Q: What does r²SCAN give for a Si_C center in Y2CH2 (P-3m1) (1 out of 6)?
A: The ΔE_sub is 1.07 eV.

Q: What does r²SCAN+rVV10 give for a Zn_Ga center in gallium(III) antimonide (1 out of 16) (remark: doubtful: it includes the strain energy of another functional's geometry)?
A: The ΔE_sub is 0.30 eV.